Computed values

Within DD-r2SCANH, the neutral V_{Bi} defect in Cs₂BiCl₅ in I4mm (32-atom cell) (remark: doubtful) is found to have a calculated largest eigenvalue gap in the neighborhood of the Fermi level of 3.078 eV.